DFT results

With PBEsol ΔSCF on r²SCAN+rVV10 geometries, we obtain for a Si atom (in C4H12N2Si; bonded to 2 N, and to O and Ir of the surface) of reacted SiH2(NMe2)2 (split into C4H12N2Si (on Ir and O), H (on O) and H (on Ir)) on O-covered Ir(111) (0.25 ML, fcc sites, 2×2) (coverage 0.98 per nm²) (remark: not checked against measurements; other products may be lower) a core-level Si 2p3/2 binding-energy shift (relative to Si bonded to 2 H and 2 N in gaseous SiH2(NMe2)2, after adding the adsorbate-free surface's work function) of 0.25 eV.
With r²SCAN ΔSCF on r²SCAN+rVV10 geometries, we obtain for a Si atom (bonded to 2 H, and to 2 O and 2 Hf of the surface) of intact adsorbed SiH2 on amorphous HfO2 with 6.7 OH per nm² (coverage 0.84 per nm²) (remark: not checked against measurements; one small patch, and a learned potential made the glass; at best metastable, as a reacted form is lower; a bond of the surface opens) a Si 2p3/2 binding energy shift relative to Si bonded to 2 H in gas-phase SiH$_{2}$ of -3.19 eV, a ΔBE_initial(Si 2p3/2) vs. Si bonded to 2 H in SiH$_{2}$(g) of -0.60 eV and a final-state term of ΔBE(Si 2p3/2) vs. gas-phase SiH$_{2}$ (reference Si bonded to 2 H) of -2.59 eV.
Calculations on a Si atom (bonded to 2 H and 2 I) of intact adsorbed SiH2I2 on bare (10$\bar{1}$0) face of GaN (coverage 1.01 per nm²) with PBEsol ΔSCF on r²SCAN+rVV10 geometries (remark: not checked against measurements; at best metastable, as a reacted form is lower; less sure, as electrons probably drifted into a level that the hole pulls down) yield a ΔBE(Si 2p3/2) vs. Si bonded to 2 H and 2 I in SiH$_{2}$I$_{2}$(g) of -0.59 eV.
With r²SCAN ΔSCF on r²SCAN+rVV10 geometries, we obtain for a Si atom (in C6H18ClSb2Si2; bonded to 3 C and Sb; one of 2 alike) of the adsorbed product of the step O-SbCl2* + Sb(SiMe3)3 → O-SbCl(Sb(SiMe3)2)* + SiMe3Cl (earlier: SbCl3 binds at O-H and loses Cl as HCl) on hydroxylated α-cristobalite SiO$_{2}$(101) (single silanols, 4.9 OH/nm²) (coverage 0.61 per nm²) (remark: not checked against measurements; the product may have lower forms; less sure, as electrons probably drifted into a level that the hole pulls down) a core-level Si 2p3/2 binding-energy shift (relative to Si bonded to 3 C and Sb in gaseous Sb(SiMe3)3) of 0.09 eV and a final-state (screening) part of the Si 2p3/2 shift (relative to Si bonded to 3 C and Sb in gaseous Sb(SiMe3)3) of -0.53 eV.
With PBEsol ΔSCF on r²SCAN+rVV10 geometries, we obtain for a Si atom (in SiH3; bonded to 3 H, and to 2 Ti of the surface) of the adsorbed product of the step SiH3(NiPr2) → SiH3* + NiPr2* on bare TiN(100) (coverage 0.86 per nm²) (remark: not checked against measurements; the product may have lower forms) a ΔBE(Si 2p3/2) vs. Si bonded to 3 H and N in SiH$_{3}$(NiPr$_{2}$)(g) (adsorbate-free surface work function added) of -3.63 eV.
Calculations on a Si atom (in a molecule with no bond to the surface; bonded to 4 O) of intact adsorbed Si(OEt)4 on (0001) face of beta-Si$_{3}$N$_{4}$ bearing 6.0 NH$_{2}$ and 6.0 NH species per square nanometre (coverage 0.67 per nm²) with PBEsol ΔSCF on r²SCAN+rVV10 geometries (remark: not checked against measurements) yield a core-level Si 2p3/2 binding-energy shift (relative to Si bonded to 4 O in gaseous Si(OEt)4) of -0.64 eV.